Simulation summary

1. Au1 Ge2 Sb1 Te5 [P3m1, trigonal], biaxial ε<sub>∥</sub> = -2%, (0001) plane: DFT-LDA density of states within about 0.2 eV of the Fermi energy 0.612 states/eV per atom
2. NiAs-type CoS [P6<sub>3</sub>/mmc, hexagonal]: rSCAN density of states within about 0.2 eV of the Fermi energy 0.610 states/eV per atom, average v<sub>F</sub> 3.548 10⁵ m/s